First-principles data

Q: What does SevenNet-0 (machine-learned potential) give for the (010) face of VRuO3 (vanadium ruthenium oxide) (space group P-1, #2) (t_film = 8.5 Å)?
A: The surface energy is 1.65 J/m².

Q: What does r2SCAN+rVV10+SOC give for the (10-10) face of Pb5CdS6 (lead cadmium sulfide) (space group P-3m1, #164) (t_film = 3.6 Å) (remark: doubtful: it includes the strain energy of another functional's geometry)?
A: The surface energy is 0.54 J/m².

Task: estimate the r2SCAN+D3(BJ)-ATM result for the (010) surface of Cu2CdSiS3Se (space group Cm) (15.5 Å film).
Answer: surface energy 0.74 J/m²

Task: estimate the MACE-MPA-0 (machine-learned potential) result for the (110) face of Ag9Cu intermetallic (space group P4/mmm, #123) (t_film = 8.1 Å).
Answer: surface energy 0.83 J/m²

Task: estimate the HISS result for the (001) face of Nb2Sn intermetallic (space group I4/mmm, #139) (t_film = 13.6 Å) (remark: doubtful: it includes the strain energy of another functional's geometry).
Answer: surface energy 3.55 J/m²

Q: What does GAM give for the (11-20) face of LaCrAs2 (lanthanum chromium arsenide) (space group R-3m, #166) (t_film = 4.0 Å) (remark: doubtful: it includes the strain energy of another functional's geometry)?
A: The surface energy is 0.60 J/m².

Q: What does DFT-LDA give for the (10-10) face of wurtzite boron phosphide (space group P63mc, #186) (t_film = 13.8 Å) (remark: doubtful: it includes the strain energy of another functional's geometry)?
A: The surface energy is 1.77 J/m².

Task: estimate the HSE06 hybrid DFT result for the (010) face of ordered Cs0.4Li0.6Br (space group C2/m, #12) (t_film = 8.7 Å).
Answer: surface energy 0.12 J/m²